DFT results

When La₅YAl₂C₂ (space group I4/mmm, #139) is calculated with SCAN+rVV10 (remark: doubtful: it includes the strain energy of another functional's geometry), the formation energy referenced to the Pm3̄m phases of Y₃AlC and La₃AlC is 17.30 meV per atom.
When AlB2N3 (space group Imm2) is calculated with PET-OMAD-S (machine-learned potential), the atomic volume is 7.3 Å^3/atom.
When GaAl5N5Sb (space group R3) is calculated with r²SCANh, the computed energy gap is 1.90 eV.
We ran MACE-MPA-0 (machine-learned potential) on Mg₅O₂Te₃ (space group I4̄m2, #119) and found that its atomic volume is 22.9 Å^3/atom.
When RbTlIn₂Cl₄ (space group P2/m, #10) (+3.6% (010) biaxial strain) is calculated with DFT (PBEsol), the lowest optical phonon frequency at Γ (imaginary shown as negative) is -55.08 cm-1, the orientationally averaged electronic relative permittivity ε_r,∞ is 4.162 and the zero-frequency electronic refractive index (directional average) is 2.040.
When Na₂AuPO₄ (space group I4̄2m, #121) is calculated with hybrid DFT (HSE06), the computed smallest direct gap is 3.002 eV.
We ran DFT (PBEsol) on Na2HgSiSe4 (space group I-42m) and found that its elastic Debye temperature θ_D is 176.9 K.
When Hf₃MoSi₂ (space group P2/m, #10) is calculated with r²SCAN+rVV10 (remark: doubtful: the average over energy may be far from the value at the Fermi level itself, and can even change the other way), the average DOS within approximately ±0.4 eV of the Fermi level is 0.551 states/eV per atom.
When ScCu₂Sn₃ (space group P6/mmm, #191) is calculated with DFT (r2SCAN), the atomic volume is 21.6 Å^3/atom.
We ran DFT (r2SCAN) on BaCuAlSi₂ (space group I4̄m2, #119) (ε_[001] = -0.8%, uniaxial) and found that its lowest optical phonon frequency at Γ (imaginary shown as negative) is 38.73 cm-1.
We ran hybrid DFT (HSE06) on CaYIr₄ (space group F4̄3m, #216) (+3% (001) biaxial strain) and found that its average DOS within approximately ±0.2 eV of the Fermi level is 0.683 states/eV per atom, its energy relative to the unstrained structure is 25.41 meV per atom and its mean in-plane stress (negative in compression) is 7.412 GPa.
We ran DFT (r2SCAN) on NiAgCu3 (space group R3m) and found that its lattice constant a is 2.620 angstrom, its c-axis lattice parameter is 31.56 angstrom, its volumetric mass density is 9.488 g/cc and its mean nearest-neighbour distance is 2.519 angstrom.
When Mn₂Fe₂HfZrSi₄ (space group C222, #21) is calculated with hybrid DFT (HSE06), the net magnetization is 1.17 μ_B/atom.
When MgNbCo₂ (space group P4/mmm, #123) (keeping the MgNbPt₂ lattice) is calculated with r²SCAN-L, the average DOS within approximately ±0.2 eV of the Fermi level is 0.972 states/eV per atom.
We ran DFT-LDA on TiFe₂Ga (space group Fm3̄m, #225) and found that its average DOS within approximately ±0.4 eV of the Fermi level is 0.996 states/eV per atom, its spin polarisation of the electronic states near the Fermi level is -41.04 % and its largest on-site spin moment is 0.507 μ_B.
We ran PET-OMat-S (machine-learned potential) on La₃YBi₄ (space group Cmmm, #65) (remark: without LO-TO splitting) and found that its highest optical phonon frequency at Γ is 138 cm-1.
When LuSeO3F (space group P21/m) is calculated with hybrid DFT (HSE06), the highest phonon frequency at q = 0 for the cell used in the calculation is 897.5 cm-1.
When Ca₃AlO₄F (space group I4/mcm, #140) is calculated with DFT (PBEsol), the lowest optical phonon frequency at Γ (imaginary shown as negative) is 35.36 cm-1, the orientationally averaged electronic relative permittivity ε_r,∞ is 3.524, the zero-frequency electronic refractive index (directional average) is 1.877 and the linear birefringence (e-ray index minus o-ray index) is -0.006.
We ran DFT (r2SCAN) on Al2BPAs2 (space group P3m1) and found that its directionally averaged hole effective mass (harmonic mean) is 0.266 m₀.
We ran mBEEF on Ti₆HfAl (space group P6̄m2, #187) (+0.5% (0001) biaxial strain) and found that its atomic volume is 17.5 Å^3/atom.
When InGa4P2As3 (space group R3m) (+2.4% biaxial strain in the (0001) plane) is calculated with hybrid DFT (HSE06), the atomic volume is 23.8 Å^3/atom.
We ran DFT-LDA on La₂AgNiSb₂ (space group P6̄m2, #187) and found that its average DOS within approximately ±0.2 eV of the Fermi level is 0.913 states/eV per atom.
We ran PET-MAD-S 1.6 (machine-learned potential) on ordered Si₀.₅Ge₀.₅ (space group P3m1, #156) and found that its atomic volume is 21.4 Å^3/atom.
We ran rVV10 on Zr₂TiS₃H₃Cl₃ (space group Cm, #8) and found that its E_f is -1.36 eV atom⁻¹.
When AuIn₃As₂Te₂ (space group P4̄m2, #115) (keeping the AgIn₃As₂Te₂ lattice) is calculated with DFT (r2SCAN), the mean nearest-neighbour distance is 2.695 angstrom and the mean Au-site bond distance (CN = 4) is 2.734 angstrom.
When CoAuBi₃ (space group P2₁/m, #11) is calculated with PET-OMat-S (machine-learned potential), the E_f is 0.07 eV atom⁻¹.
We ran DFT (r2SCAN) on GaAl₃P₂Bi₂ (space group R3m, #160) (+0.75% (0001) biaxial strain) and found that its lattice strain perpendicular to the (0001) planes is -0.359 %.
When Cu3TaSeS2Te (space group Cm) is calculated with AM05, the directionally averaged hole effective mass (harmonic mean) is 0.533 m₀ and the formation energy referenced to the R3m phases of Cu₃TaS₃Te and Cu₃TaSe₃Te is -0.427 meV per atom.
When FeNiP (space group P6̄2m, #189) is calculated with DFT (r2SCAN), the average DOS within approximately ±0.2 eV of the Fermi level is 0.607 states/eV per atom, the spin polarisation of the electronic states near the Fermi level is -39.39 % and the largest on-site spin moment is 2.383 μ_B.
We ran hybrid DFT (HSE06) on LaHO₂ (space group P2₁/m, #11) and found that its computed smallest direct gap is 5.649 eV.
We ran PET-MAD-S 1.6 (machine-learned potential) on CsAuH₂ (space group R3̄m, #166) (remark: doubtful: it relaxed to a cell whose proportions differ from the given one's by over 8%; without LO-TO splitting) and found that its highest optical phonon frequency at Γ is 1998 cm-1.
When Nb2InC MAX phase (space group P63/mmc) is calculated with MS-PBEl, the atomic volume is 15.7 Å^3/atom.